Relaxed structures from a DFT study of the reaction O-H* + AlEt3 → O-AlEt2* + C2H6 (first ligand exchange) on hydroxylated monoclinic ZrO2(-111), with 4.5 bridging OH per nm²

They can include metastable forms, forms that only their symmetry keeps from distorting, and reference structures, such as a clean host or a free molecule. Many lattices were held, and may come from another functional. Learned potentials proposed many of the starting structures, and made any amorphous part.

A slab (12 H, 78 O and 36 Zr atoms), relaxed in r2SCAN+rVV10 with the first 45 atoms held:
126
Lattice="11.9703 0 0 -4.9808 11.1149 0 0 0 27.5" pbc="T T F"
H 0.136 2.003 6.001
H 6.455 5.707 6.001
H 0.808 9.414 6
H 7.439 2.71 6.131
H 1.79 6.416 6.131
H -3.862 10.115 6.135
O -0.314 2.757 6.399
O 6.005 6.461 6.4
O 0.357 10.167 6.4
O 7.946 3.331 6.665
O 2.297 7.037 6.664
O -3.355 10.739 6.665
O 10.665 0.424 7.316
O 5.014 4.129 7.315
O -0.636 7.834 7.316
O 4.15 0.677 7.63
O 8.146 0.699 7.563
Zr 9.684 2.355 7.648
O -1.501 4.382 7.631
O 2.496 4.404 7.561
Zr 4.033 6.059 7.648
O -3.154 8.109 7.562
O 4.819 8.087 7.63
Zr -1.617 9.764 7.648
Zr 3.741 2.632 8.046
Zr -1.91 6.337 8.046
Zr 4.411 10.042 8.046
Zr 6.226 0.108 8.101
Zr 0.575 3.813 8.1
Zr 6.894 7.518 8.101
O 1.75 2.014 8.175
O 8.07 5.719 8.178
O 2.42 9.424 8.178
Zr 0.501 0.4 8.405
Zr 6.821 4.106 8.405
Zr 1.17 7.811 8.405
O 5.89 2.14 8.743
O 0.24 5.845 8.743
O 6.559 9.55 8.743
O -0.659 2.231 9.026
O 5.661 5.936 9.027
O 0.01 9.641 9.027
O 8.57 3.07 9.241
O 2.919 6.775 9.241
O -2.731 10.48 9.24
O 3.791 2.999 10.001
O -1.845 6.729 9.991
O 4.461 10.426 9.98
O 6.678 0.201 10.308
O 1.039 3.893 10.334
O 7.35 7.59 10.303
O 0.248 0.325 10.542
O 6.562 4.02 10.549
O 0.914 7.718 10.543
Zr 6.235 9.438 10.838
Zr 5.552 2.03 10.852
Zr -0.09 5.739 10.861
O 4.242 0.46 11.041
O -1.401 4.178 11.021
O 4.921 7.872 11.04
Zr 0.402 9.738 11.128
Zr -0.28 2.339 11.177
Zr 6.042 6.039 11.172
Zr 8.617 3.567 11.261
Zr 2.976 7.246 11.26
Zr -2.692 10.951 11.287
O 9.735 1.746 11.408
O 4.083 5.417 11.407
O -1.541 9.143 11.445
Zr 8.426 0.174 11.573
Zr 2.772 3.849 11.615
Zr -2.877 7.58 11.582
O 1.777 1.85 11.93
O 8.108 5.594 11.888
O 2.463 9.278 11.865
O 7.302 2.003 12.114
O 1.654 5.69 12.131
O -4.008 9.396 12.062
O 5.23 10.369 12.406
O 4.547 2.879 12.473
O -1.1 6.619 12.459
O 0.503 10.282 13.141
O -0.224 2.817 13.205
O 6.078 6.454 13.195
O 8.989 3.677 13.399
O 3.342 7.361 13.4
O -2.383 11.026 13.492
O 8.103 0.046 13.676
O 2.439 3.728 13.73
O -3.174 7.484 13.694
Zr 7.831 5.492 14.036
Zr 2.237 9.175 14.015
Zr 1.51 1.765 14.079
Zr 7.802 2.101 14.33
O 6.594 3.882 14.329
Zr 2.095 5.781 14.347
O 0.926 7.615 14.255
Zr 4.595 3.248 14.421
Zr -1.069 7.028 14.406
Zr -3.593 9.428 14.439
Zr 5.243 10.661 14.355
O 0.273 0.154 14.521
O 6.357 8.836 14.568
Zr -0.551 10.961 14.666
O 9.832 1.526 14.792
Zr -1.344 3.59 14.787
O 0.156 5.231 14.806
O 4.18 5.2 14.811
Zr 4.962 7.243 14.78
O 5.875 1.487 14.854
O -1.46 9.06 14.935
O 3.34 1.672 15.14
O -2.329 5.511 15.116
O 3.963 9.198 15.162
O 1.107 9.987 15.734
O 0.363 2.635 15.778
O 6.749 6.364 15.759
O 8.707 3.171 16.039
O 2.983 6.849 16.024
H 7.302 7.027 16.204
H 1.632 10.61 16.249
H 0.129 1.901 16.359
H 8.264 3.926 16.445
H 2.532 7.6 16.428
O -3.638 9.221 16.449
H 7.497 9.366 16.902

A slab (1 Al, 4 C, 21 H, 78 O and 36 Zr atoms), relaxed in r2SCAN+rVV10 with the first 45 atoms held:
140
Lattice="11.9703 0 0 -4.9808 11.1149 0 0 0 27.5" pbc="T T F"
H 0.136 2.003 6.001
H 6.455 5.707 6.001
H 0.808 9.414 6
H 7.439 2.711 6.131
H 1.79 6.416 6.131
H -3.862 10.115 6.135
O -0.314 2.757 6.399
O 6.005 6.461 6.4
O 0.357 10.167 6.4
O 7.946 3.331 6.665
O 2.297 7.037 6.664
O -3.355 10.739 6.665
O 10.665 0.424 7.316
O 5.014 4.129 7.315
O -0.636 7.834 7.316
O 4.149 0.677 7.63
O 8.146 0.699 7.563
Zr 9.684 2.355 7.648
O -1.501 4.382 7.631
O 2.496 4.404 7.561
Zr 4.033 6.059 7.648
O -3.155 8.109 7.562
O 4.819 8.087 7.63
Zr -1.617 9.764 7.647
Zr 3.741 2.632 8.046
Zr -1.91 6.337 8.046
Zr 4.411 10.042 8.046
Zr 6.226 0.108 8.101
Zr 0.575 3.813 8.1
Zr 6.894 7.518 8.101
O 1.751 2.014 8.175
O 8.07 5.719 8.178
O 2.42 9.424 8.178
Zr 0.501 0.4 8.405
Zr 6.821 4.106 8.405
Zr 1.17 7.811 8.405
O 5.89 2.14 8.743
O 0.24 5.845 8.743
O 6.559 9.55 8.743
O -0.659 2.231 9.026
O 5.661 5.936 9.027
O 0.01 9.641 9.027
O 8.57 3.07 9.241
O 2.919 6.775 9.241
O -2.731 10.48 9.241
O 3.793 3.007 9.991
O -1.84 6.717 9.986
O 4.469 10.421 9.994
O 6.683 0.202 10.32
O 1.031 3.893 10.323
O 7.352 7.611 10.314
O 0.252 0.318 10.546
O 6.554 4.013 10.545
O 0.906 7.721 10.549
Zr 5.563 2.035 10.849
Zr 6.212 9.447 10.835
Zr -0.088 5.733 10.863
O 4.244 0.466 11.012
O -1.404 4.168 11.024
O 4.916 7.878 11.023
Zr -0.286 2.337 11.18
Zr 6.031 6.043 11.169
Zr 0.404 9.743 11.168
Zr 8.615 3.549 11.263
Zr 2.961 7.268 11.274
Zr -2.664 10.984 11.263
O 9.738 1.727 11.41
O 4.088 5.429 11.418
O -1.562 9.144 11.452
Zr 8.422 0.157 11.604
Zr 2.77 3.86 11.591
Zr -2.861 7.544 11.554
O 1.773 1.868 11.912
O 8.088 5.573 11.869
O 2.463 9.289 11.865
O 7.303 1.994 12.12
O 1.649 5.69 12.105
O -4.001 9.409 12.097
O 4.531 2.886 12.447
O -1.125 6.585 12.461
O 5.258 10.334 12.462
O -0.237 2.803 13.215
O 6.089 6.526 13.193
O 0.463 10.259 13.163
O 8.984 3.665 13.398
O 3.33 7.356 13.4
O -2.337 11.083 13.468
O -3.206 7.444 13.643
O 8.107 0.049 13.695
O 2.433 3.763 13.7
Zr 7.831 5.476 14.02
Zr 1.512 1.79 14.072
O 0.878 7.581 14.149
Zr 2.183 9.201 14.066
Zr -3.592 9.448 14.17
Zr 7.784 2.088 14.346
O 6.58 3.882 14.279
Zr 2.07 5.805 14.321
Zr 4.578 3.282 14.388
Zr -1.095 7.031 14.423
Zr 5.269 10.672 14.418
O 0.314 0.15 14.482
O 5.827 1.515 14.799
O 9.839 1.526 14.793
Zr -1.355 3.578 14.802
O 0.143 5.231 14.845
O 4.169 5.233 14.818
Zr 4.957 7.24 14.783
O 6.509 8.863 14.821
Zr -0.556 11.027 14.783
O -1.705 9.031 14.982
O -2.348 5.505 15.112
O 4.023 9.163 15.113
O 3.301 1.775 15.155
O 1.09 9.888 15.642
O 0.373 2.634 15.775
O 6.708 6.266 15.76
O 8.687 3.178 16.025
O 2.919 6.864 16.015
H 7.224 6.887 16.287
H 0.873 3.209 16.365
H 8.242 3.926 16.443
H 2.466 7.582 16.475
H 0.084 7.24 16.692
H 8.135 0.163 17.04
O -0.843 10.858 16.959
Al 0.526 9.687 17.33
H 3.931 0.543 17.446
H 6.928 1.301 17.618
C -0.18 7.837 17.588
H -1.279 7.893 17.594
C 7.6 0.495 17.94
H 8.345 0.951 18.602
C 1.848 10.444 18.578
H 1.394 6.914 18.792
C 0.307 7.05 18.812
H -0.142 6.053 18.891
H 2.56 9.666 18.89
H 1.38 10.779 19.515
H 0.077 7.583 19.74

A slab (1 Al, 4 C, 21 H, 78 O and 36 Zr atoms), relaxed in r2SCAN+rVV10 with the first 45 atoms held:
140
Lattice="11.9703 0 0 -4.9808 11.1149 0 0 0 27.5" pbc="T T F"
H 0.136 2.003 6.001
H 6.455 5.707 6.001
H 0.808 9.414 6
H 7.439 2.711 6.131
H 1.79 6.416 6.131
H -3.862 10.115 6.135
O -0.314 2.757 6.399
O 6.005 6.461 6.4
O 0.357 10.167 6.4
O 7.946 3.331 6.665
O 2.297 7.037 6.664
O -3.355 10.739 6.665
O 10.665 0.424 7.316
O 5.014 4.129 7.315
O -0.636 7.834 7.316
O 4.149 0.677 7.63
O 8.146 0.699 7.563
Zr 9.684 2.355 7.648
O -1.501 4.382 7.631
O 2.496 4.404 7.561
Zr 4.033 6.059 7.648
O -3.155 8.109 7.562
O 4.819 8.087 7.63
Zr -1.617 9.764 7.647
Zr 3.741 2.632 8.046
Zr -1.91 6.337 8.046
Zr 4.411 10.042 8.046
Zr 6.226 0.108 8.101
Zr 0.575 3.813 8.1
Zr 6.894 7.518 8.101
O 1.751 2.014 8.175
O 8.07 5.719 8.178
O 2.42 9.424 8.178
Zr 0.501 0.4 8.405
Zr 6.821 4.106 8.405
Zr 1.17 7.811 8.405
O 5.89 2.14 8.743
O 0.24 5.845 8.743
O 6.559 9.55 8.743
O -0.659 2.231 9.026
O 5.661 5.936 9.027
O 0.01 9.641 9.027
O 8.57 3.07 9.241
O 2.919 6.775 9.241
O -2.731 10.48 9.241
O 3.792 3.006 9.992
O -1.84 6.715 9.986
O 4.468 10.42 9.995
O 6.684 0.201 10.321
O 1.032 3.894 10.323
O 7.351 7.61 10.313
O 0.252 0.318 10.545
O 6.554 4.013 10.544
O 0.906 7.721 10.549
Zr 5.563 2.036 10.849
Zr 6.211 9.447 10.835
Zr -0.085 5.732 10.861
O 4.246 0.465 11.017
O -1.404 4.168 11.024
O 4.915 7.877 11.024
Zr -0.285 2.337 11.18
Zr 6.03 6.041 11.169
Zr 0.405 9.743 11.169
Zr 8.616 3.549 11.262
Zr 2.96 7.267 11.275
Zr -2.664 10.983 11.264
O 9.738 1.726 11.409
O 4.086 5.429 11.418
O -1.563 9.143 11.45
Zr 8.422 0.156 11.605
Zr 2.77 3.86 11.593
Zr -2.863 7.545 11.551
O 1.773 1.867 11.912
O 8.089 5.572 11.867
O 2.462 9.289 11.868
O 7.304 1.993 12.121
O 1.647 5.692 12.11
O -4.001 9.409 12.095
O 4.53 2.887 12.446
O -1.12 6.588 12.459
O 5.257 10.333 12.462
O -0.236 2.804 13.214
O 6.088 6.523 13.193
O 0.46 10.246 13.17
O 8.985 3.665 13.397
O 3.326 7.357 13.403
O -2.336 11.08 13.469
O -3.208 7.442 13.637
O 8.106 0.048 13.696
O 2.432 3.761 13.701
Zr 7.83 5.475 14.019
Zr 1.512 1.788 14.071
Zr 2.183 9.202 14.074
O 0.88 7.581 14.185
Zr -3.592 9.445 14.169
Zr 7.785 2.089 14.346
O 6.581 3.88 14.279
Zr 2.073 5.803 14.328
Zr 4.577 3.278 14.386
Zr -1.094 7.028 14.415
Zr 5.268 10.672 14.418
O 0.313 0.149 14.482
O 5.825 1.512 14.79
O 9.84 1.527 14.792
Zr -1.353 3.579 14.802
O 4.172 5.229 14.811
Zr 4.958 7.239 14.785
O 6.508 8.861 14.818
Zr -0.556 11.024 14.789
O 0.142 5.231 14.852
O -1.709 9.025 14.978
O -2.348 5.508 15.111
O 4.024 9.163 15.116
O 3.3 1.772 15.156
O 1.098 9.895 15.656
O 0.374 2.633 15.775
O 6.708 6.264 15.76
O 8.694 3.186 16.02
O 2.94 6.857 16.017
H 7.225 6.878 16.295
H 0.876 3.217 16.354
H 8.253 3.932 16.443
H 2.479 7.571 16.477
H 8.161 0.295 17.02
O -0.833 10.873 16.962
H -0.941 7.707 17.139
H 3.894 0.549 17.44
Al 0.577 9.762 17.365
H 6.919 1.432 17.519
H 0.659 7.156 17.614
C -0.088 7.941 17.804
C 7.602 0.66 17.893
H 8.329 1.168 18.538
C 1.865 10.631 18.578
H 2.585 9.889 18.955
C -0.569 7.829 19.26
H -0.954 6.835 19.516
H -1.369 8.546 19.471
H 1.364 11.009 19.481
H 0.245 8.052 19.957

A slab (1 Al, 4 C, 21 H, 78 O and 36 Zr atoms), relaxed in r2SCAN+rVV10 with the first 45 atoms held:
140
Lattice="11.9703 0 0 -4.9808 11.1149 0 0 0 27.5" pbc="T T F"
H 0.136 2.003 6.001
H 6.455 5.707 6.001
H 0.808 9.414 6
H 7.439 2.711 6.131
H 1.79 6.416 6.131
H -3.862 10.115 6.135
O -0.314 2.757 6.399
O 6.005 6.461 6.4
O 0.357 10.167 6.4
O 7.946 3.331 6.665
O 2.297 7.037 6.664
O -3.355 10.739 6.665
O 10.665 0.424 7.316
O 5.014 4.129 7.315
O -0.636 7.834 7.316
O 4.149 0.677 7.63
O 8.146 0.699 7.563
Zr 9.684 2.355 7.648
O -1.501 4.382 7.631
O 2.496 4.404 7.561
Zr 4.033 6.059 7.648
O -3.155 8.109 7.562
O 4.819 8.087 7.63
Zr -1.617 9.764 7.647
Zr 3.741 2.632 8.046
Zr -1.91 6.337 8.046
Zr 4.411 10.042 8.046
Zr 6.226 0.108 8.101
Zr 0.575 3.813 8.1
Zr 6.894 7.518 8.101
O 1.751 2.014 8.175
O 8.07 5.719 8.178
O 2.42 9.424 8.178
Zr 0.501 0.4 8.405
Zr 6.821 4.106 8.405
Zr 1.17 7.811 8.405
O 5.89 2.14 8.743
O 0.24 5.845 8.743
O 6.559 9.55 8.743
O -0.659 2.231 9.026
O 5.661 5.936 9.027
O 0.01 9.641 9.027
O 8.57 3.07 9.241
O 2.919 6.775 9.241
O -2.731 10.48 9.241
O 3.792 3.006 9.991
O -1.84 6.717 9.986
O 4.469 10.42 9.994
O 6.683 0.201 10.32
O 1.031 3.893 10.323
O 7.352 7.611 10.314
O 0.252 0.318 10.545
O 6.554 4.013 10.544
O 0.906 7.722 10.549
Zr 5.562 2.036 10.849
Zr 6.212 9.446 10.835
Zr -0.088 5.734 10.863
O 4.245 0.466 11.014
O -1.404 4.168 11.024
O 4.915 7.878 11.021
Zr -0.286 2.337 11.179
Zr 6.031 6.043 11.168
Zr 0.404 9.743 11.17
Zr 8.615 3.55 11.261
Zr 2.961 7.269 11.275
Zr -2.664 10.984 11.264
O 9.738 1.727 11.411
O 4.088 5.429 11.419
O -1.562 9.144 11.453
Zr 8.422 0.155 11.602
Zr 2.77 3.861 11.591
Zr -2.86 7.544 11.555
O 1.772 1.868 11.912
O 8.089 5.573 11.868
O 2.461 9.29 11.867
O 7.303 1.994 12.117
O 1.649 5.692 12.105
O -4 9.409 12.098
O 4.529 2.884 12.447
O -1.125 6.585 12.461
O 5.257 10.334 12.46
O -0.239 2.802 13.215
O 6.089 6.53 13.192
O 0.463 10.26 13.169
O 8.986 3.664 13.397
O 3.33 7.359 13.4
O -2.336 11.085 13.469
O -3.206 7.443 13.644
O 8.106 0.049 13.692
O 2.433 3.764 13.699
Zr 7.83 5.477 14.019
Zr 1.512 1.791 14.072
Zr 2.18 9.203 14.074
O 0.877 7.584 14.152
Zr -3.59 9.448 14.17
Zr 7.781 2.09 14.336
O 6.577 3.884 14.264
Zr 2.069 5.806 14.321
Zr 4.577 3.285 14.387
Zr -1.096 7.029 14.426
Zr 5.269 10.672 14.416
O 0.314 0.15 14.479
O 5.829 1.519 14.805
O 9.835 1.525 14.796
Zr -1.357 3.575 14.801
O 0.142 5.228 14.84
O 4.168 5.234 14.816
Zr 4.958 7.242 14.781
O 6.51 8.863 14.819
Zr -0.558 11.031 14.786
O -1.702 9.031 14.974
O -2.35 5.5 15.113
O 4.025 9.165 15.113
O 3.302 1.777 15.154
O 1.1 9.9 15.661
O 0.371 2.633 15.775
O 6.706 6.264 15.758
O 8.668 3.169 16.025
O 2.917 6.865 16.014
H 7.223 6.879 16.291
H 0.87 3.206 16.367
H 8.221 3.915 16.442
H 2.462 7.579 16.476
H 0.088 7.238 16.63
O -0.882 10.839 16.95
Al 0.493 9.677 17.333
H 3.902 0.519 17.449
C -0.199 7.81 17.535
H -1.299 7.853 17.53
H 7.151 0.178 18.381
H 1.374 6.886 18.741
C 0.284 6.999 18.744
H -0.144 5.99 18.787
C 1.644 10.401 18.754
H 2.442 9.685 18.999
H 0.024 7.498 19.683
H 5.079 0.39 19.855
C 0.88 10.758 20.039
H 0.379 9.884 20.469
H 6.507 0.055 20.823

A slab (1 Al, 4 C, 21 H, 78 O and 36 Zr atoms), relaxed in r2SCAN+rVV10 with the first 45 atoms held:
140
Lattice="11.9703 0 0 -4.9808 11.1149 0 0 0 27.5" pbc="T T F"
H 0.136 2.003 6.001
H 6.455 5.707 6.001
H 0.808 9.414 6
H 7.439 2.71 6.131
H 1.79 6.416 6.131
H -3.862 10.115 6.135
O -0.314 2.757 6.399
O 6.005 6.461 6.4
O 0.357 10.167 6.4
O 7.946 3.331 6.665
O 2.297 7.037 6.664
O -3.355 10.739 6.665
O 10.665 0.424 7.316
O 5.014 4.129 7.315
O -0.636 7.834 7.316
O 4.15 0.677 7.63
O 8.146 0.699 7.563
Zr 9.684 2.355 7.648
O -1.501 4.382 7.631
O 2.496 4.404 7.561
Zr 4.033 6.059 7.648
O -3.154 8.109 7.562
O 4.819 8.087 7.63
Zr -1.617 9.764 7.648
Zr 3.741 2.632 8.046
Zr -1.91 6.337 8.046
Zr 4.411 10.042 8.046
Zr 6.226 0.108 8.101
Zr 0.575 3.813 8.1
Zr 6.894 7.518 8.101
O 1.75 2.014 8.175
O 8.07 5.719 8.178
O 2.42 9.424 8.178
Zr 0.501 0.4 8.405
Zr 6.821 4.106 8.405
Zr 1.17 7.811 8.405
O 5.89 2.14 8.743
O 0.24 5.845 8.743
O 6.559 9.55 8.743
O -0.659 2.231 9.026
O 5.661 5.936 9.027
O 0.01 9.641 9.027
O 8.57 3.07 9.241
O 2.919 6.775 9.241
O -2.731 10.48 9.24
O 3.789 2.989 9.999
O -1.847 6.727 9.99
O 4.46 10.432 9.975
O 6.671 0.201 10.313
O 1.041 3.884 10.331
O 7.347 7.584 10.303
O 0.248 0.326 10.541
O 6.566 4.023 10.547
O 0.911 7.72 10.546
Zr 5.554 2.031 10.848
Zr 6.23 9.439 10.835
Zr -0.086 5.734 10.851
O -1.399 4.174 11.016
O 4.92 7.872 11.039
O 4.247 0.457 11.077
Zr -0.28 2.332 11.179
Zr 6.041 6.04 11.173
Zr 0.399 9.742 11.159
Zr 8.62 3.57 11.259
Zr 2.972 7.25 11.256
Zr -2.688 10.938 11.293
O 9.735 1.748 11.411
O 4.081 5.419 11.4
O -1.542 9.135 11.447
Zr 8.423 0.175 11.567
Zr 2.773 3.851 11.604
Zr -2.879 7.576 11.584
O 1.788 1.83 11.94
O 8.11 5.595 11.898
O 2.458 9.284 11.862
O -4.007 9.395 12.036
O 7.3 2.008 12.113
O 1.655 5.69 12.118
O -1.102 6.597 12.447
O 5.21 10.363 12.397
O 4.559 2.903 12.456
O -0.222 2.821 13.2
O 6.079 6.447 13.2
O 0.464 10.214 13.202
O 8.985 3.673 13.4
O 3.346 7.356 13.392
O -2.359 10.98 13.565
O 8.093 0.049 13.669
O 2.439 3.736 13.706
O -3.143 7.5 13.706
Zr 7.827 5.502 14.041
Zr 2.221 9.166 14.011
Zr 1.508 1.759 14.072
O 0.939 7.572 14.245
Zr 7.806 2.107 14.323
Zr 2.107 5.772 14.334
Zr 5.208 10.664 14.346
O 0.226 0.175 14.423
Zr 4.594 3.273 14.397
O 6.602 3.889 14.35
Zr -1.039 6.955 14.391
Zr -3.687 9.441 14.439
O 6.324 8.837 14.514
O 5.86 1.496 14.834
O 9.819 1.528 14.788
Zr -1.347 3.568 14.79
O 0.159 5.195 14.79
O 4.179 5.21 14.802
Zr 4.945 7.249 14.786
Zr -0.527 11.031 14.773
O 3.335 1.736 15.112
O -2.327 5.487 15.119
O -1.368 8.96 15.1
O 3.951 9.192 15.162
O 1.177 9.972 15.724
O 0.355 2.604 15.779
O 6.743 6.387 15.759
O 8.703 3.156 16.046
O 2.989 6.84 16.02
H 7.256 7.044 16.255
H 0.114 1.865 16.352
H 8.26 3.913 16.45
H 2.526 7.579 16.435
O -3.581 9.387 16.386
H 1.695 10.455 16.375
Al -1.897 9.207 16.827
H 4.587 0.615 17.005
H 0.353 6.883 17.003
C -1.06 10.966 17.439
H 2.22 1.207 17.478
H -2.049 6.839 17.776
C 0.059 7.295 17.978
C -1.419 7.71 18.008
C 2.808 0.612 18.181
H 0.725 8.145 18.164
H -0.386 10.485 18.168
H 0.304 6.524 18.717
H -2.868 11.047 18.686
H 3.205 1.294 18.94
H -1.697 7.983 19.037

A slab (1 Al, 4 C, 21 H, 78 O and 36 Zr atoms), relaxed in r2SCAN+rVV10 with the first 45 atoms held:
140
Lattice="11.9703 0 0 -4.9808 11.1149 0 0 0 27.5" pbc="T T F"
H 0.136 2.003 6.001
H 6.455 5.707 6.001
H 0.808 9.414 6
H 7.439 2.71 6.131
H 1.79 6.416 6.131
H -3.862 10.115 6.135
O -0.314 2.757 6.399
O 6.005 6.461 6.4
O 0.357 10.167 6.4
O 7.946 3.331 6.665
O 2.297 7.037 6.664
O -3.355 10.739 6.665
O 10.665 0.424 7.316
O 5.014 4.129 7.315
O -0.636 7.834 7.316
O 4.15 0.677 7.63
O 8.146 0.699 7.563
Zr 9.684 2.355 7.648
O -1.501 4.382 7.631
O 2.496 4.404 7.561
Zr 4.033 6.059 7.648
O -3.154 8.109 7.562
O 4.819 8.087 7.63
Zr -1.617 9.764 7.648
Zr 3.741 2.632 8.046
Zr -1.91 6.337 8.046
Zr 4.411 10.042 8.046
Zr 6.226 0.108 8.101
Zr 0.575 3.813 8.1
Zr 6.894 7.518 8.101
O 1.75 2.014 8.175
O 8.07 5.719 8.178
O 2.42 9.424 8.178
Zr 0.501 0.4 8.405
Zr 6.821 4.106 8.405
Zr 1.17 7.811 8.405
O 5.89 2.14 8.743
O 0.24 5.845 8.743
O 6.559 9.55 8.743
O -0.659 2.231 9.026
O 5.661 5.936 9.027
O 0.01 9.641 9.027
O 8.57 3.07 9.241
O 2.919 6.775 9.241
O -2.731 10.48 9.24
O 3.788 2.989 10
O -1.846 6.726 9.991
O 4.459 10.429 9.977
O 6.672 0.201 10.312
O 1.04 3.885 10.333
O 7.348 7.585 10.304
O 0.248 0.326 10.541
O 6.565 4.023 10.547
O 0.912 7.719 10.546
Zr 5.553 2.031 10.847
Zr 6.231 9.439 10.835
Zr -0.085 5.734 10.853
O -1.399 4.174 11.02
O 4.92 7.873 11.043
O 4.246 0.458 11.074
Zr -0.28 2.333 11.177
Zr 6.041 6.04 11.172
Zr 0.4 9.742 11.156
Zr 8.62 3.569 11.259
Zr 2.972 7.249 11.258
Zr -2.689 10.939 11.293
O 9.734 1.748 11.407
O 4.08 5.419 11.4
O -1.541 9.136 11.447
Zr 8.424 0.176 11.568
Zr 2.773 3.852 11.607
Zr -2.876 7.576 11.584
O 1.785 1.832 11.94
O 8.11 5.595 11.895
O 2.459 9.283 11.863
O -4.007 9.394 12.037
O 7.298 2.006 12.113
O 1.654 5.691 12.123
O 5.217 10.373 12.398
O 4.557 2.902 12.457
O -1.095 6.601 12.451
O -0.226 2.812 13.202
O 6.076 6.442 13.196
O 0.469 10.223 13.194
O 8.982 3.667 13.397
O 3.342 7.357 13.395
O -2.371 10.986 13.558
O 8.095 0.048 13.67
O 2.434 3.736 13.71
O -3.144 7.494 13.702
Zr 7.824 5.5 14.037
Zr 2.222 9.169 14.013
Zr 1.504 1.758 14.074
Zr 7.805 2.106 14.324
Zr 2.106 5.774 14.342
O 0.94 7.577 14.269
Zr 5.212 10.663 14.35
Zr 4.593 3.272 14.398
O 6.601 3.888 14.354
Zr -1.039 6.954 14.396
Zr -3.686 9.43 14.441
O 0.234 0.168 14.477
O 6.323 8.835 14.498
O 5.86 1.498 14.836
O 9.819 1.527 14.789
Zr -1.35 3.565 14.791
O 0.158 5.198 14.801
O 4.181 5.208 14.796
Zr 4.949 7.246 14.785
Zr -0.53 11.033 14.757
O 3.333 1.734 15.109
O -2.33 5.479 15.105
O -1.366 8.985 15.056
O 3.953 9.194 15.164
O 1.169 9.98 15.722
O 0.351 2.608 15.783
O 6.75 6.4 15.754
O 8.704 3.155 16.046
O 3.01 6.834 16.025
H 7.267 7.074 16.226
H 0.101 1.862 16.342
H 8.263 3.913 16.449
H 2.563 7.578 16.445
O -3.572 9.249 16.385
H 1.681 10.467 16.375
Al -1.873 9.149 16.801
H 4.526 0.576 17.016
H -1.374 6.669 17.217
H 2.134 1.155 17.39
C -1.131 10.933 17.448
H 0.874 7.993 17.515
C -1.249 7.583 17.826
C 2.704 0.585 18.128
H -0.473 10.488 18.215
C 0.203 7.668 18.318
H -2.981 11.025 18.625
H 0.585 6.715 18.701
H -1.921 7.4 18.676
H 3.065 1.295 18.88
H 0.307 8.404 19.121
